## rubidium calcium oxide Rb2CaO2 in Ibam, No. 72
HSE06 hybrid DFT results
computed E_g (direct): 3.83 eV

## rubidium indium telluride RbInTe2 in I-4m2, No. 119
HSE06 hybrid DFT results
computed E_g (direct): 1.59 eV